DFT results

HSE06+D3 predicts that POF (P21) (+1.2% uniaxial strain along [001]) has a calculated direct band gap of 5.664 eV and a directionally averaged hole effective mass (harmonic mean) of 1.220 m₀.